DFT results

Q: What does r²SCAN+rVV10 give for the band of the bend of OH bonded to Si (mixed with the Si-O stretch of OH bonded to Si; motion of the slab's own bonds; the lower in wavenumber of 2 such; 4 modes per cell) at the reacting site after the step O-MoOCl3* + H2O → O-MoOCl2(OH)* + HCl (earlier: MoOCl4 binds at O-H and loses Cl as HCl) on α-cristobalite SiO2(101) surface with 4.9 single silanol groups per nm² (simulation cell of 1.6 nm²) (remark: such values missed their lab check in r2SCAN+rVV10; the product may have lower forms)?
A: The lower end of the band's harmonic frequency range is 961 cm^-1 and the harmonic vibrational frequency of the band's highest mode is 985 cm^-1.

Q: What does r²SCAN+rVV10 give for the band of the Si-H stretch of SiH bonded to three Si (4 modes per cell) at the reacting site before the step Si-H* + Mo(NtBu)2(NMe2)2 → Si-Mo(NtBu)2(NMe2)* + HNMe2 on Si(100)-(2×1):H with one H bonded to each Si of every dimer (simulation cell of 1.2 nm²)?
A: The lower end of the band's harmonic frequency range is 2152 cm^-1, the harmonic vibrational frequency of the band's highest mode is 2160 cm^-1, the harmonic vibrational frequency for an electric field normal to the surface is 2160 cm^-1 and the ν̃_harm for in-plane polarised light is 2154 cm^-1.